## monoclinic cobalt bismuth selenide Co3Bi2Se2 in C2/m, No. 12
r2SCAN+rVV10 results
volume: 19.9 Å³ per atom

## monoclinic C10H12O4S in P21, No. 4
r2SCAN+rVV10 results
volume: 9.4 Å³ per atom